Calculated properties

Q: What does r²SCAN+rVV10 give for the reaction Ta-N-H* + BCl3 → Ta-N-BCl2* + HCl (next cycle's ligand exchange; following N-H* + TaCl5 → N-TaCl4* + HCl and then N-TaCl4* + NH3 → N-TaCl3(NH2)* + HCl and then N-TaCl3(NH2)* + NH3 → N-TaCl2(NH2)2* + HCl and then N-TaCl2(NH2)2* + NH3 → N-TaCl(NH2)3* + HCl and then N-TaCl(NH2)3* + NH3 → N-Ta(NH2)4* + HCl; the grafted Ta is bonded to one NH of the surface) on β-Si3N4(0001) slab with 6.0 NH2 and 6.0 NH surface sites per nm² (1.50 nm² cell) (remark: not checked against measurements)?
A: The adsorption energy before reaction (negative if bound) is -2.14 eV, the reaction energy (from the separated reactants to the separated products) is -0.61 eV, the reaction energy (from the separated reactants to the separated products, at the best site found) is -0.83 eV, the reaction energy (from the separated reactants to the adsorbed products, before desorption) is -1.90 eV and the desorption energy of the gaseous product is 1.29 eV.